- B2 AlPd in Pm-3m, Zr_{Pd} center, substituted fraction x = 1/16: r²SCAN density of states within about 0.4 eV of the Fermi level 0.400 states/eV per atom
- UAu2Sn in R-3m: LDA density of states within about 0.4 eV of the Fermi level 1.884 states/eV per atom, largest spin moment on one atom 1.927 μB